Calculated properties

compound; case; functional; electron affinity [eV]
kyanite-type Al2GeO5 (100); terminated by O (out of AlO2), with AlO (out of AlO2) and O beneath, from the bulk band edges; DFT (r2SCAN); 3.58